Computed values

compound  space group  system  method  lattice constant a [Å]  lattice constant b [Å]  lattice constant c [Å]  density [g/cm³]  mean distance to the nearest neighbour [Å]  shortest distance from W to its first shell of neighbours [Å]
ordered AlW0.5Mo0.5  C2/m, monoclinic  ε_biax = -2% in the (001) plane  r2SCAN  5.325  8.366  2.732  9.406  2.662  2.662